DFT results

With DFT (r2SCAN), we obtain for wurtzite AlAs [P6_3mc] (lattice parameters set to GaAs values) an elastic stiffness c13 of 36.68 GPa, an elastic stiffness c33 of 164.1 GPa, an elastic stiffness c44 of 35.95 GPa, a VRH Poisson's ratio of 0.263, a longitudinal sound speed in the polycrystalline material of 6.079 km s⁻¹ and a transverse acoustic velocity v_T in polycrystalline form of 3.445 km s⁻¹. In the lab, unstrained AlAs (F-43m) shows a longitudinal speed of sound of 5.7 km/s (approximate, derived from GaAs/AlAs superlattice line frequencies with elastic model, along growth axis, Raman folded acoustic phonons). In the lab, unstrained AlAs (zincblende, F-43m) shows a Poisson's ratio of 0.3.